DFT results

rev-vdW-DF2 predicts that gaseous Ga(iPr-amd)3 (from the crystal with space group R3, 1 formula unit per primitive cell, hypothetical packing copied from the In analogue, an ordered model of a disordered crystal) has a dipole moment of 0.14 D, a lowest harmonic wavenumber of 34 cm-1 and a mean Ga-N bond length of 2.105 Å.

HSE06 predicts that the point defect Ge_Al in ScAl7N8 in No. 8 (an ordered alloy, on the 2a site with 4 N neighbours at a mean 1.91 Å) (remark: a charge may not be stable; a further charge may be stable; this method missed its lab check) has a lowest stable charge of -3 e.